Simulation summary

formula  symmetry  system  functional  electron band mass [mₑ]
trigonal Pd3V2S8  P-3m1  -  r2SCAN+D3(BJ)-ATM  0.85
SiAsS  P-1  sheet, 4 layers  rev-vdW-DF2  0.31
orthorhombic BaCaAl4Se4Te4  C222  -  LDA  0.37
monoclinic RhAsP  P21  -  TASK  1.64